Q: What does DFT (r2SCAN) give for Rb2Sn(PO4)2 (P-3)?
A: The electron effective mass mn* (density of states) is 0.60 mₑ, the conduction band effective density of states Nc at 300 K is 1.2e+19 cm⁻³, the energy difference between the first and second conduction bands is 1.40 eV, the mh is 15 mₑ, the m*_DOS,h is 19 mₑ and the effective density of states at the valence band edge at 300 K is 2.1e+21 cm⁻³.

Task: estimate the r2SCAN+rVV10 shifted to the HSE06 gap result for Rb2YBiTe4 (P2/m, monoclinic).
Answer: computed onset energy in excess of the band gap Eg 0.09 eV, energy at which direct absorption first reaches 10 per micrometre 2.59 eV, absorption coefficient at 589 nm from direct transitions 0.00 per μm and ideal PCE at 0.5 μm absorber thickness (direct transitions only) 15.9 %

Task: estimate the DFT (r2SCAN) result for Ca2MgIn5 (I4/mmm).
Answer: Bader partial charge averaged over Ca sites 1.28 e, Bader partial charge averaged over Mg sites 1.18 e and Bader partial charge averaged over In sites -0.75 e

Q: What does DFT (r2SCAN) give for ScTi3Pd12 (P4/mmm, tetragonal)?
A: The imaginary dielectric function ε2 (interband only) at 0.5 eV is 2.2, the imaginary dielectric function ε2 (interband only) at 0.75 eV is 8.1, the imaginary dielectric function ε2 (interband only) at 1 eV is 19, the imaginary dielectric function ε2 (interband only) at 1.25 eV is 36, the imaginary dielectric function ε2 (interband only) at 1.5 eV is 46 and the imaginary dielectric function ε2 (interband only) at 2 eV is 48.